{"compound": "Mg₈TiSi₃O₁₆", "space_group": "Pm, no. 6", "method": "PBEsol+DMFT", "maximum long-time d-shell magnetic moment in the paramagnetic phase [μ_B]": 0.000, "largest unscreened (instantaneous) d-shell local moment [μ_B]": 1.224}
{"compound": "Pd3Ni3Ag2AuSn6", "space_group": "R3", "system": "-1% biaxial strain in the (10-10) plane", "method": "r²SCAN", "density of states N(E) averaged over approximately EF ± 0.4 eV [states/eV per atom]": 0.333, "total energy per atom referenced to zero strain [meV atom⁻¹]": 1.965, "mean biaxial stress (tension positive) [GPa]": -1.914}
{"compound": "Ga₃N₂As", "space_group": "I4̄m2, no. 119", "method": "GGA-PBEsol", "volume [A^3/atom]": 14.5}
{"compound": "scandium monoselenide", "space_group": "P6₃/mmc, no. 194", "system": "fixed ScTe cell", "method": "r2SCAN+rVV10", "c33 [GPa]": 72.13, "c44 [GPa]": 30.33, "Poisson's ratio (Hill)": 0.154, "longitudinal acoustic velocity (polycrystalline average) [km/s]": 3.982, "isotropic aggregate VS [km/s]": 2.547, "Debye characteristic temperature from elastic data [K]": 283.2}
{"compound": "bcc palladium", "method": "PET-MAD-S 1.6 (machine-learned potential)", "energy relative to the P63/mmc phase [meV atom⁻¹]": 31.13}
{"compound": "Pd₃Se₂", "space_group": "R32, no. 155", "method": "optB86b-vdW", "ΔHf [eV atom⁻¹]": -0.24}
{"compound": "CsMg₃CdBi₃", "space_group": "Pmm2, no. 25", "method": "r²SCAN", "electron effective mass m* [m_e]": 0.11}
{"compound": "Ge₃Se₂S", "space_group": "Amm2, no. 38", "system": "ε_biax = -1.6% in the (001) plane", "method": "r2SCAN+rVV10", "unit-cell edge length a [Å]": 3.660, "cell length b [Å]": 8.874, "lattice constant c [Å]": 8.323, "density [g/cm^3]": 5.011, "mean nearest-neighbour distance [Å]": 2.483, "min. Se–1NN distance [Å]": 2.492}
{"compound": "ZrNb₂C₂", "space_group": "Immm, no. 71", "method": "GGA-PBEsol", "Debye characteristic temperature from elastic data [K]": 595.8}
{"compound": "BaSc₂S₄O₁₂", "space_group": "P1̄, no. 2", "method": "mBEEF", "remark": "doubtful: it includes the strain energy of another functional's geometry", "ΔHf [eV atom⁻¹]": -2.39}
{"compound": "Rb₂CdPbTe₄", "space_group": "P4/nbm, no. 125", "method": "evGW@r2SCAN", "calculated band gap [eV]": 0.84}
{"compound": "C₅H₅Cl₃Hf", "space_group": "P2₁/m, no. 11", "system": "under 1.5 GPa", "method": "HSE06+D3", "calculated minimum direct band gap [eV]": 5.003}
{"compound": "BaH₄O₂Br₂", "space_group": "C2/m, no. 12", "method": "GGA-PBEsol", "density [g/cm^3]": 2.624, "mean nearest-neighbour distance [Å]": 1.458, "lattice constant c [Å]": 4.877, "lattice angle β of the conventional cell [°]": 115.6, "average distance from the Ba site to its 2 nearest neighbors [Å]": 2.621, "lab value": "BaH4O2Br2 (C2/c): density 3.85 g/cm³ (297 K)"}
{"compound": "LiTiPb₂O₆", "space_group": "I4/m, no. 87", "method": "r²SCAN", "volume [A^3/atom]": 11.8}
{"compound": "Mg3Pt2Al4", "space_group": "C2/m", "method": "GGA-PBEsol", "density of states N(E) averaged over approximately EF ± 0.2 eV [states/eV per atom]": 0.299}
{"compound": "WMo₅N₃", "space_group": "P3m1, no. 156", "system": "ε_biax = +1% in the (0001) plane", "method": "GGA-PBEsol", "density of states N(E) averaged over approximately EF ± 0.2 eV [states/eV per atom]": 0.577, "total energy per atom referenced to zero strain [meV atom⁻¹]": 4.168, "mean biaxial stress (tension positive) [GPa]": 5.293}